## Al<sub>12</sub>As<sub>9</sub>Sb<sub>2</sub>P (space group Pm, monoclinic)
LDA results
remark: doubtful: it includes the strain energy of another functional's geometry
energy relative to the composition-weighted average of Al<sub>4</sub>As<sub>3</sub>Sb and Al<sub>4</sub>As<sub>3</sub>P in their Pmm2 forms: 3.973 meV/atom

## Ga<sub>2</sub>Al<sub>2</sub>N<sub>3</sub>As (space group P3m1, trigonal), substitutional zinc on the gallium site (ZnGa) (4-fold site), 1 out of 8
r²SCAN results
DOS within ~0.4 eV of E<sub>F</sub>: 0.070 states/eV per atom